Simulation summary

Compound	Symmetry	Case	Theory	Remark	Result
amorphous indium gallium zinc oxide with an atomic ratio of In:Ga:Zn = 4:1:1	-	O atom (bonded to 3 In and 1 Zn; 3.10 Å from the defect) at interstitial H (charge -1; as H on metal; nearest metals In at 1.9 Å, In at 2.2 Å, In at 2.5 Å, In at 2.6 Å and Zn at 3.2 Å)	r2SCAN meta-GGA	such values missed their lab check; a learned potential made the glass; usually not the lowest form at this charge; includes a lasting rearrangement of the glass; the sign means little, as η is near 1	¹⁷O quadrupole coupling C_Q (eQV_zz/h) 1.83 MHz; η_Q 0.93
WHCp2 adsorbed on W(110)	-	-	RPBE//rev-vdW-DF2	the same calculation in rev-vdW-DF2 missed its lab check	E_form (ref. W(s), CH4(g), H2(g)) 11.08 eV
ABC-type thermal ALD of Ir on Ir(111) (A = IrCp(CO)2, B = NH3, C = H2)	-	doses: 10 Pa for 2 s then 100 Pa for 10 s then 100 Pa for 10 s, with 5 s purges	a mean-field microkinetic model on RPBE//rev-vdW-DF2 (worse than guessing on published processes)	this model missed its lab check; the precursor already loosens a ligand as it lands; the model has no sink for the precursor's carbon, so any that stays limits growth; no growth of Ir, with solid C favoured; that may be false, as this functional puts deposition too far uphill	net growth per cycle (GPC) of Ir at 200 °C 0.00 atoms/nm²; net growth per cycle (GPC) of Ir at 300 °C 0.0056 atoms/nm²
bixbyite In2O3	Ia-3	P_{O}, charge +1, C1 symmetry, local vibrational mode: the only one, mainly a stretch of O-P	PBEsol at r²SCAN's lattice	its lab check passed, but had no case like this	harm. freq. 731 cm^-1
NO* + * → N* + O* on Si-terminated NiSi2(111), with * a surface site	-	-	rev-vdW-DF2	not checked against measurements; the surface itself rearranges	reaction energy for separately adsorbed reactants and products -1.26 eV
amorphous InGaZnO4 of low density (5.24 g/cm³)	-	Zn atom (bonded to 4 O at 1.86 to 2.17 Å), defect-free, quenched sample 2	LAK on r²SCAN geometries	such values missed their lab check; a learned potential made the glass	⁶⁷Zn NMR quadrupolar coupling parameter C_Q -38.9 MHz
a free-standing (-111) film of 5 cation layers cut from monoclinic (P21/c) HfO2	-	with 1 HCl taken up on each face per 44 Å² cell	one-shot HSE06 on r²SCAN+rVV10 orbitals and geometries	not checked against measurements	surface energy (mean of both faces, relative to the crystal and free HCl at 0 K) 0.46 J/m^2; relative energy (references: bulk monoclinic P21/c and free HCl, 0 K) 125.0 meV per cation; integral adsorption energy per HCl, starting from the uncovered film (negative for exothermic uptake) -1.823 eV
reaction O2* → 2 O* on Ru/Si-terminated CsCl-type RuSi(110)	-	-	RPBE//rev-vdW-DF2	not checked against measurements	reaction energy for separately adsorbed reactants and products -3.43 eV
body-centred cubic molybdenum (110) substrate with a thin melt-quenched SiO2 coating	-	layer of 40 atoms per nm², mean of 2 samples, 112 Å² surface cell	r2SCAN meta-GGA	a learned potential made the layer	average Mo–O bond length between deposited atoms and the substrate 2.20 Å; average Mo–Si bond length between deposited atoms and the substrate 2.73 Å
a-SiO2 slab with 4.1 surface OH per nm²	-	tricarbonyl(cycloheptatriene)molybdenum adsorbed on a full inhibitor layer of acetic acid (bound by AcOH + OH* → C2H3O2* + H2O; 3.4 per nm²), 1.45 nm² cell	HSE06-D3(BJ)//r²SCAN+rVV10	not checked against measurements; one patch of a glass that a learned potential made; the slab has a lower form	adsorption energy of the intact molecule, negative when bound -0.78 eV
gas-phase reaction PH2(NHMe) → PH3 + HN=CH2	-	-	CCSD(T)//PBE0-D3(BJ)	not checked against measurements	enthalpy change of the reaction at 298 K 84.9 kJ/mol
clean Pt(111)	-	one impact of a neutral 14.3 eV Xe atom, incident at 45° from the normal, on a line that passes 1.72 Å from Pt at the top and 1.99 Å from Pt at the top, slab at 0 K	r²SCAN molecular dynamics	not checked against measurements; one trajectory, not a mean	kinetic energy E_k of Xe after scattering from the surface 8.90 eV; fraction of incident energy retained by the reflected Xe 62.2 %; θ_out of reflected Xe w.r.t. the surface normal 55 deg; total scattering angle of reflected Xe with respect to the incident beam direction 82 deg
clean Cu(111)	-	reaction [C5H7O2]* + HfI4 → I* + [C5H7O2]HfI3* at a full inhibitor layer of acetylacetone (enol) (bound by Hacac → C5H7O2* + ½ H2; 2.7 per nm²), 1.48 nm² cell	r²SCAN+rVV10	not checked against measurements; a product has no bond to the surface, and might desorb	final-state energy with products adsorbed, relative to reactants at infinite separation -3.00 eV
Ti3AlC(001)/amorphous HfO2/Ti3AlC(001)	-	model's only O atom bonded to two Hf, one Al and one Ti in the amorphous HfO2 in a stack	PBEsol on r²SCAN geometries	atoms' shifts narrowly missed their lab check; one small model of the interface; the stack's own moments are left out; the shift's zero is unsure by a few tenths of an eV	initial-state O 1s binding-energy shift (relative to the mean line 3 to 5.5 Å from the metal in the amorphous HfO2) 0.16 eV
gaseous ZrEtCl2⁻	-	singlet, rearranged, anion of: dichloro(ethyl)zirconium	B2GP-PLYP-D3(BJ)//ωB97X-D3(BJ)	a ground state's spin is unsure	ΔE_elec(triplet − singlet) 0.16 eV
C	Fd-3m	Ca on C's site	r2SCAN meta-GGA	-	net atomic charge of Ca from Bader analysis, defect charge state +2 1.17 e; net atomic charge of Ca from Bader analysis, defect charge state +1 1.11 e; net atomic charge of Ca from Bader analysis, defect charge state -1 1.08 e; net atomic charge of Ca from Bader analysis, defect charge state -2 1.06 e